* SnMg$_2$GeN$_4$ (Pc, #7), uniaxially strained by +2% along [001], zero transverse strain: PBE computed min. direct gap 1.885 eV
* lead calcium hafnium oxide (PbCaHf$_2$O$_6$) (P4/mmm, #123), at 3 gigapascals: PBE unit cell dimension a 5.827 Å, unit cell dimension c 4.119 Å, mass per unit volume 8.312 g/cm³, mean nearest-neighbour distance 2.228 Å, ⟨d⟩ from the Pb site to its 12 NNs 2.935 Å
* thallium selenide (Tl$_2$Se), 2D form: WC valence band maximum below the vacuum level 4.3 eV
* yttrium cobalt bromide (Y$_6$CoBr$_{10}$) (P$\bar{1}$, #2), -2% uniaxial strain parallel to [100]: PET-OMat-S (machine-learned potential) cell volume per atom 32 Å^3/atom